Simulation summary

[DFT (r2SCAN)] NbO (Pm-3m), (110)-oriented surface, 6.9 Å thick layer: surface energy = 2.72 J m-2
[DFT (r2SCAN)] Ba2SiS4 (Ama2), Sb_Si defect, sublattice concentration 1/4: a-axis lattice constant = 10.24 Å, length of lattice vector b = 10.68 Å, c lattice constant = 7.525 Å, mean dopant–neighbour distance over the 4 closest atoms = 2.481 Å, relative change in mean atomic volume = 2.613 %
[r2SCAN+rVV10] WPt2Ni2 (C2/m), neutral V_Ni defect, supercell of 30 atoms: near-Fermi-level density of states (DOS, window half-width ≈ 0.4 eV) = 0.788 states/eV per atom
[DFT-PBEsol] Hf3Ir5B2 (P4/mbm), Fe_Ir defect (4-fold site), sublattice concentration 1/20 (remark: doubtful): energy of substitution = -0.04 eV